Simulation summary

Crystal; Case; Functional; Remark; Result
aqueous conversion of [Pb(C5H7O2)(H2O)3]⁺ (roughly square pyramidal, singlet, ligand bound by 2 carbonyl O) to [Pb(C5H7O2)(H2O)2]⁺ (seesaw, singlet, ligand bound by 2 carbonyl O); "balanced by liquid water; ligand, in any protonation state: acetylacetonate"; PBE0-D3(BJ)/SMD//B3LYP-D4 with no outer waters; not checked against measurements; standard Gibbs energy change at 25 °C -6.7 kJ mol⁻¹
COS/TiN(100), clean surface; molecular adsorbate, areal density 0.86 nm⁻²; vdW-DF2; -; shortest interfacial O-Ti bond, adsorbate O to substrate Ti 2.14 Å
supported Ru cluster of 5 atoms on α-SiO2(101) (cristobalite) with 4.9 single SiOH/nm²; adsorption only, no surface reaction; GGA-PBEsol; "the same calculation in r2SCAN+rVV10 missed its lab check; may include a change of the surface itself; rests on an intact structure that is metastable against reacting with the surface"; energy of the heaped or upright form less the flat-lying form -2.62 eV
surface reaction HCOOH_ads → CHOH_ads + O_ads on Ru(0001) with 9.8 × 10¹⁴ cm⁻² of preadsorbed CO; surface cell area 1.02 nm²; harmonic transition-state theory on RPBE//rev-vdW-DF2; any barrier to entering the layer is left out; log10 γ (reaction probability per gas-phase collision with the surface, no blocking by the layer, 300 °C) -21.1
amorphous indium-zinc oxide (5:1 In:Zn); "O atom (neighbours In at 2.14 Å (which has 5 O), In at 2.18 Å (5 O), In at 2.28 Å (6 O), In at 2.33 Å (6 O); 2.43 Å from the defect) at interstitial H (charge -1; as H on metal; nearest metals In at 1.9 Å, In at 1.9 Å, In at 2.1 Å, In at 3.0 Å and In at 3.2 Å)"; r2SCAN ΔSCF; "not checked against measurements; a learned potential made the glass; usually not the lowest form at this charge; without the cell's charged background, about 0.2 eV higher per unit of positive charge"; core-electron binding energy shift ΔCEBE of O 1s from the O mean in the defect-free film 0.15 eV
short-circuited Ir/BaTiO3/Ir heterostructure (tetragonal P4mm film, all layers (001)-oriented); 17 cation planes thick, ending in TiO2, fcc Ir strained to fit the film, abrupt single-domain model, planes counted from the interface that the polarization points away from; r2SCAN+rVV10; not checked against measurements; "Bader charge averaged over the cations in cation plane 1 2.12 e; Bader charge averaged over the cations in cation plane 2 1.57 e; Bader charge averaged over the cations in cation plane 3 2.30 e; Bader charge averaged over the cations in cation plane 4 1.56 e; Bader charge averaged over the cations in cation plane 5 2.30 e; Bader charge averaged over the cations in cation plane 6 1.56 e"
amorphous indium-gallium oxide (1:2 In:Ga); "Ga atom (bonded to 4 O; 3.85 Å from the defect) at interstitial H (charge -1; as H on metal; nearest metals In at 1.8 Å, Ga at 1.9 Å, Ga at 3.2 Å, In at 3.3 Å and Ga at 3.7 Å)"; LAK on r2SCAN geometries; "such values missed their lab check; a learned potential made the glass; usually not the lowest form at this charge"; ⁷¹Ga NMR quadrupolar coupling parameter C_Q -15.2 MHz
aqueous [Ce(HO2)(H2O)6]²⁺; "distorted square antiprismatic, doublet, ligand bound by 1 O and 1 OH, protonated at coordinated O; ligand, in any protonation state: peroxide"; ωB97M-V/SMD//B3LYP-D4 with no outer waters; -; "Wiberg bond index between Ce and the ligand O atom 0.66; Wiberg bond order from Ce to the ligand's OH 0.28; smallest WBI between Ce and a coordinated water molecule 0.28; WBI_max(Ce–OH₂) 0.30"